First-principles data

Sulfur-site phosphorus (site 2 of 3) in In6TeS3Se2 in No. 156 (1-in-9 replacement) was studied in rVV10, where its substitution energy E_sub equals 1.61 eV.